Simulation summary

compound & symmetry & functional & V/N [Å3/atom] \\
\hline
PbGdAgS$_3$ & C2/m, monoclinic & r2SCAN meta-GGA & 23 \\